Computed values

Q: What does HSE06 hybrid DFT give for the Fe interstitial in monoclinic HfO2 (space group P2_1/c) (charge +2, spin 2, about Ci symmetry, nucleus: Hf with 7 O at 2.04 to 2.22 Å, 2.99 Å from the atom with the most spin, mean of 2 alike) (remark: hardly checked against measurements for such a metal; the isotropic part lacks core polarization)?
A: The isotropic hyperfine coupling constant of ¹⁷⁷Hf is 0.77 MHz and the ¹⁷⁷Hf anisotropic hyperfine parameter b (A∥ = a + 2b) is 0.07 MHz.